Calculated properties

| Formula | Space group | System | Method | Result |
|---|---|---|---|---|
| tetragonal BaMgAg | P4/nmm | neutral vacancy on the Ag sublattice (VAg), supercell size: 24 atoms, reference: pure elements | MACE-MPA-0 (machine-learned potential) | formation energy 0.99 eV |
| monoclinic Fe₃In₄ | C2/m | - | HSE06 hybrid DFT | theoretical band gap 0.00 eV |
| orthorhombic SrCaInN(110) surface | Cmcm | 10.6 Å thin film | r2SCAN meta-GGA | electronic DOS in a window of about ±0.2 eV centered on the Fermi energy 0.317 states/eV per atom |
| orthorhombic BaSrNiPtPb₆ | Amm2 | - | r2SCAN meta-GGA | K_0 54 GPa |